Within r²SCAN+U, Zn2VO4 (#74) is found to have a density ρ of 5.52 g/cc and an E_hull (compound itself excluded from the hull) of 20 meV/atom. When Zn2VO4 (Fd-3m) is measured, the density is 5200 kg/m³.
Within r²SCAN+rVV10, SrAg2SiSe4 (I222) is found to have a density ρ of 5.47 g/cc, an E_hull (compound itself excluded from the hull) of -2 meV/atom and a cohesive energy Ec of 3.85 eV/atom.
NaSc2Ti6Mo2N11 (#166) was studied in r2SCAN meta-GGA, where its density ρ equals 5.54 g/cc, its E_hull (compound itself excluded from the hull) equals 70 meV/atom, its cohesive energy Ec equals 6.16 eV/atom and its electronic DOS g(EF) equals 0.31 per eV per atom.
RaGe (#19) was studied in r2SCAN meta-GGA, where its density ρ equals 6.92 g/cc, its E_hull (compound itself excluded from the hull) equals 44 meV/atom and its cohesive energy Ec equals 3.17 eV/atom.